First-principles data

NaP4N7 (C2/c) / DFT-HSE06 / calculated smallest valence-to-conduction band separation at the same k-point 5.85 eV / crystal density 3.08 g/cc / energy relative to the most stable decomposition products -20 meV atom⁻¹
CaTe (F4̄3m, no. 216) / r2SCAN+rVV10 / calculated smallest valence-to-conduction band separation at the same k-point 3.45 eV
Lu₂Ru₂O₇ (Fd3̄m, no. 227) / DFT-HSE06 / calculated smallest valence-to-conduction band separation at the same k-point 1.77 eV / calculated band gap with SOC 1.57 eV
ZrSnTe4 (Cmc21) / HSEsol / calculated smallest valence-to-conduction band separation at the same k-point 0.68 eV / crystal density 6.36 g/cc / energy relative to the most stable decomposition products 0 meV atom⁻¹
3R-YCuO₂ / DFT-HSE06 / calculated smallest valence-to-conduction band separation at the same k-point 4.02 eV / calculated band gap with SOC 3.90 eV; vs experiment: YCuO2 (phase not stated): optical gap = 3.5 eV
ZnP₄ (P4₁2₁2, no. 92) / DFT-HSE06 / calculated smallest valence-to-conduction band separation at the same k-point 1.54 eV
ordered BeTe₀.₅S₀.₅ (I4̄2d, no. 122) / DFT-HSE06 / calculated smallest valence-to-conduction band separation at the same k-point 2.97 eV / crystal density 4.11 g/cc / energy relative to the most stable decomposition products 70 meV atom⁻¹
RbTbZnTe₃ (Cmcm, no. 63) / DFT-HSE06 (remark: 4f levels left out) / calculated smallest valence-to-conduction band separation at the same k-point 2.08 eV
AgInTeS (I212121) / DFT-HSE06 / calculated smallest valence-to-conduction band separation at the same k-point 1.15 eV
Ca2YNbO6 (P21/c) / DFT-HSE06 / calculated smallest valence-to-conduction band separation at the same k-point 5.11 eV
ScTe₅ (P2₁/c, no. 14) / DFT-HSE06 / calculated smallest valence-to-conduction band separation at the same k-point 0.94 eV
AgIn3As2Te2 (P-4m2) / DFT-HSE06 / calculated smallest valence-to-conduction band separation at the same k-point 0.36 eV